Computed values

## α-Al₂O₃, Y substitutional on Al neighboring a Ga substitutional on Al (Y_{Al}–Ga_{Al}), charge -1, spin 1/2, about C1 symmetry, nucleus: Y with 6 O at 2.03 to 2.34 Å, part of the defect, 2.75 Å from the atom with the most spin
PBEsol on HSE06 geometries results
remark: this charge is never the stable one; the isotropic part lacks core polarization
A_iso(⁸⁹Y): -17.9 MHz
⁸⁹Y uniaxial hyperfine constant (A∥ − a_iso)/2: -1.69 MHz

## cubic Y₂O₃ [#206], N substitutional on O neighboring a Ca substitutional on Y (N_{O}–Ca_{Y}), charge +2, spin 1, on the Y site with 6 O at a mean 2.28 Å, about C1 symmetry, nucleus: Y with 6 O at 2.16 to 2.63 Å, 3.4 Å from the atom with the most spin
DD-PBE0 on HSE06 geometries results
remark: the isotropic part lacks core polarization
A_iso(⁸⁹Y): -2.35 MHz
⁸⁹Y uniaxial hyperfine constant (A∥ − a_iso)/2: -0.57 MHz

## alpha-quartz GeO₂, H in an interstitial position neighboring an Y substitutional on Ge (Hᵢ–Y_{Ge}), charge +1, spin 1/2, about C1 symmetry, nucleus: Y with 7 O at 2.01 to 3.03 Å, part of the defect, 3.03 Å from the atom with the most spin
HSE06 hybrid DFT results
remark: a lower, rearranged state exists; the isotropic part lacks core polarization
A_iso(⁸⁹Y): 0.58 MHz
⁸⁹Y uniaxial hyperfine constant (A∥ − a_iso)/2: -0.07 MHz

## m-ZrO₂, Y substitutional on Zr neighboring a C substitutional on O (Y_{Zr}–C_{O}), charge 0, spin 1/2, on the O site with 3 Zr at a mean 2.09 Å, about C1 symmetry, nucleus: Y with 6 O at 2.17 to 2.36 Å and 1 C at 2.87 Å, part of the defect, 2.87 Å from the atom with the most spin
PBEsol on HSE06 geometries results
remark: the isotropic part lacks core polarization
A_iso(⁸⁹Y): 1.17 MHz
⁸⁹Y uniaxial hyperfine constant (A∥ − a_iso)/2: -0.19 MHz

## o-HfO₂ [#29], Zr substitutional on Hf neighboring an Y substitutional on Hf (Zr_{Hf}–Y_{Hf}), charge 0, spin 1/2, about C1 symmetry, nucleus: Y with 7 O at 2.15 to 2.43 Å, part of the defect, 4.67 Å from the atom with the most spin
HSE06 hybrid DFT results
remark: the electron may be partly the host's own; the isotropic part lacks core polarization
A_iso(⁸⁹Y): -2.62 MHz
⁸⁹Y uniaxial hyperfine constant (A∥ − a_iso)/2: -1.62 MHz

## HfZrO₄ [#7], Y substitutional on Hf neighboring a Ta substitutional on Hf (Y_{Hf}–Ta_{Hf}), polar orthorhombic phase, Hf and Zr in alternate (001) planes, charge +1, spin 1/2, about C1 symmetry, nucleus: Y with 7 O at 2.15 to 2.42 Å, part of the defect, 4.64 Å from the atom with the most spin
HSE06 hybrid DFT results
remark: a lower, rearranged state exists; the isotropic part lacks core polarization
A_iso(⁸⁹Y): -2.94 MHz
⁸⁹Y uniaxial hyperfine constant (A∥ − a_iso)/2: -1.64 MHz

## wurtzite AlN, Zr substitutional on Al neighboring an Y substitutional on Al (Zr_{Al}–Y_{Al}), charge -1, spin 1, about Cs symmetry, nucleus: Y with 5 N at 2.18 to 2.87 Å, part of the defect, 2.89 Å from the atom with the most spin
r²SCAN on HSE06 geometries results
remark: hardly checked against measurements for such a metal; sensitive to the k-mesh; the orbital term is left out, and may be large; the isotropic part lacks core polarization
A_iso(⁸⁹Y): -7.08 MHz
⁸⁹Y uniaxial hyperfine constant (A∥ − a_iso)/2: 2.67 MHz